1. W(CO)6 adsorbed on Si(100)-(2×1), with one F on each dimer atom, coverage 0.85 per nm², intact: r²SCAN+rVV10 E$_{def}$(surface) 0.01 eV, adsorbate distortion energy 0.04 eV, interaction term of the adsorption energy, with adsorbate and surface in their deformed geometries -0.69 eV, non-local van der Waals contribution to the adsorption energy -0.42 eV
2. 4H-SiC, complex formed by C-site Cl and Si-site B ($\mathrm{Cl_{C}}$–$\mathrm{B_{Si}}$), 4H structure, charge state 0, at the carbon site coordinated by 4 Si at 1.88 to 1.90 Å and the silicon site coordinated by 4 C at 1.88 to 1.89 Å: r2SCAN meta-GGA (remark: such values missed their lab check; the frozen core may make Si's shifts 10 to 20% too large) initial-state chemical shift of the silicon 2p binding energy, referenced to the perfect lattice, for the atom with the higher value of 2 distinct kinds lying 3.7 Å from the centre of the defect -0.02 eV
3. sinoite (Si$_{2}$N$_{2}$O), Si-site Cu ($\mathrm{Cu_{Si}}$), overall spin moment 1 μB when the defect charge is -2, 0 μB when it is -3: DD-r²SCAN (remark: such barriers missed their lab check, and real ones can be far lower) ΔE$_{b}$ for electron capture, q = -2 (classical, from potential energy curves along the configuration coordinate) 0.07 eV, nonradiative electron capture barrier in the Marcus approximation, charge state -2 before capture 0.04 eV
4. amorphous indium gallium zinc oxide with an atomic ratio of In:Ga:Zn = 1:1:2, In atom (bonded to 6 O; 3.15 Å from the defect) at an O vacancy holding two H (charge 0; as two H on metals; the missing O was bonded to 1 Ga and 2 Zn; nearest metals Ga at 1.9 Å, Zn at 1.9 Å, Zn at 2.1 Å, Zn at 3.1 Å and Ga at 3.3 Å): r2SCAN meta-GGA (remark: such values missed their lab check, which had only other elements; a learned potential made the glass; the sign means little, as η is near 1) C_Q(¹¹⁵In) 136 MHz, EFG asymmetry parameter η 0.94